Simulation summary

crystal	space group	system	functional	remark	result
α-cristobalite SiO2(101) with 4.9 single silanols per nm²	-	C atom (in a molecule with no bond to the surface; bonded to 3 H and N; one of 4 alike) of intact adsorbed W(NtBu)2(NMe2)2, coverage 0.61 per nm²	r2SCAN ΔSCF on r2SCAN+rVV10 geometries	not checked against measurements	core-level carbon 1s binding-energy shift relative to C bonded to 3 H and N in gaseous W(NtBu)2(NMe2)2 -0.01 eV; initial-state part of the C 1s shift (relative to C bonded to 3 H and N in gaseous W(NtBu)2(NMe2)2) 0.68 eV; final-state (screening) part of the C 1s shift (relative to C bonded to 3 H and N in gaseous W(NtBu)2(NMe2)2) -0.69 eV
the reaction RuCl* → Ru* + Cl* on Al/Ru-terminated RuAl(110)	-	-	optB88-vdW//rev-vdW-DF2	this method puts whole depositions too far uphill	ΔE_rxn (species adsorbed separately) 0.29 eV
a bilayer of BiTeCl (Cl-Bi-Te from the bottom) on BiTeCl (Te-Bi-Cl from the bottom) in AbC CbA stacking	-	sites lettered from the bottom, anions in capitals	optB86b-vdW	not checked against measurements; sensitive to the choice of valence shells	E − E(AbC AcB) 98.16 meV per unit cell; d_int (distance between the layers' facing atomic planes) 3.556 Å
abstraction reaction Pt(CH3)2(CO)2 + NH2 → Pt(CH2)(CH3)(CO)2 + NH3 in the gas phase	-	-	ωB97M-V//ωB97X-D3(BJ)	this method missed its lab check on transition metals' reaction enthalpies	enthalpy of reaction at 298 K -38.3 kJ mol⁻¹; ΔGr at 1 bar and 100 °C -37.5 kJ mol⁻¹; ΔGr at 1 bar and 200 °C -37.6 kJ mol⁻¹; ΔGr at 1 bar and 300 °C -37.8 kJ mol⁻¹; ΔGr at 1 bar and 400 °C -38.0 kJ mol⁻¹
anatase-phase TiO2 (space group I41/amd) with 3.12% of the O atoms replaced by F (1.8×10²¹ cm⁻³)	-	periodic array of neutral dopants, at the undoped r2SCAN lattice, no spin-orbit coupling	HSE06 on r2SCAN geometries	this method missed its lab check	Fermi energy referenced to the VBM 4.130 eV; m*_opt (electrons) 0.988 m_e; Drude plasma frequency 1.60 eV
polar-oriented Al0.25Ga0.75N with SiO2 overlayers	-	Ga atom (bonded to 3 N at 2.17 to 2.27 Å; 0.0 Å from the defect's centre; 0.2 Å into the Al0.25Ga0.75N from the interface at the metal face (0001) of Al0.25Ga0.75N) at a Ga dangling bond (backed by three N) (charge -1; 0.2 Å into the Al0.25Ga0.75N from the interface at the metal face (0001) of Al0.25Ga0.75N) in a stack	r2SCAN ΔSCF on HSE06 geometries	atoms' shifts narrowly missed their lab check; one small model of the interface	Ga 2p XPS chemical shift relative to the average binding energy inside defect-free Al0.25Ga0.75N -1.77 eV
diamond cubic Si	Fd-3m	Au on Si's site next to interstitial Na, net spin 0 μB at charge 0 and 1 μB at charge -1, in a metastable form at charge 0	HSE06	the spin is unsure; a lower electronic state was found; other motions may carry the capture; the carrier changes its orbital on the way; such barriers missed their lab check, and real ones can be far lower	Eb (Marcus), hole capture, q = -1 0.52 eV
bare W(110) surface	-	ordered monolayer of the sulfonic acid C18H38O3S (R-SO3H → RSO3* + ½ H2, R = octadecyl), 4.72 molecules per nm², 1 per cell	r2SCAN+rVV10 on rev-vdW-DF2 geometries	not checked against measurements	reaction energy per molecule relative to the uncoated surface and gas-phase molecules (negative = favorable) -4.23 eV; substrate work function before coating 5.02 eV